Calculated properties

BaLa5AlSnN2 [P4/mmm] / DFT-r2SCAN / formation energy -0.92 eV/atom
FeNi$_{11}$Al$_4$ [#139] / DFT-r2SCAN / formation energy -0.41 eV/atom
W15Ge [Pm-3m] / DFT-r2SCAN / formation energy 0.09 eV/atom
CuZn$_{23}$O$_{24}$ [#12] / r2SCANh / formation energy -1.53 eV/atom
MgAl$_{15}$Hf$_7$O$_{36}$(PO$_4$) [#6] / r2SCAN0 / formation energy -3.38 eV/atom
HgIF [#11] / HSE06+D3 / formation energy -0.91 eV/atom
Mg$_{24}$Zn$_7$GeO$_{32}$ [#221] / DFT-r2SCAN / formation energy -2.57 eV/atom
CsNaLi$_6$Si$_8$O$_{20}$ [#6] / r2SCAN+rVV10 / formation energy -2.81 eV/atom
BaSb$_2$Te$_4$ [#186] / r2SCAN+rVV10 / formation energy -0.60 eV/atom
Be4PoTe3 [I-42m] / r2SCAN+rVV10 / formation energy -0.37 eV/atom
KHfTa$_{16}$Bi$_2$ [#99] / r2SCAN+rVV10 / formation energy -0.03 eV/atom
La$_2$H$_2$TeF$_2$ [#166] / DFT-HSE06 / formation energy -2.35 eV/atom
KMg3AsTe2 [P63/mmc] / DFT-r2SCAN / formation energy -1.05 eV/atom
Sr$_5$Cd$_{12}$SnAs$_{12}$ [#162] / r2SCAN+rVV10 / formation energy -0.67 eV/atom
Cu$_5$AuGa$_2$Al$_4$O$_{12}$ [#10] / DFT-r2SCAN / formation energy -1.99 eV/atom
In23NbSb8S48 [Pm] / HSEsol / formation energy -0.57 eV/atom